Computed values

hydroxyl-terminated monoclinic HfO2 (-111) (terminal OH: 2.3 nm⁻², bridging OH: 2.3 nm⁻², H2O: 2.3 nm⁻²), surface Hf atom (bonded to 6 O, and to N of the adsorbate; 1.9 Å below the adsorbate-free surface's top heavy atom) beside intact adsorbed Hf(NEtMe)4, coverage 0.76 × 10¹⁴ cm⁻² / r²SCAN+rVV10 (remark: at best metastable, as a reacted form is lower; a bond of the surface opens) / shortest bond length Hf-O: 2.05 Å / longest bond length Hf-O: 2.21 Å / bond length Hf-N (to the adsorbate): 2.48 Å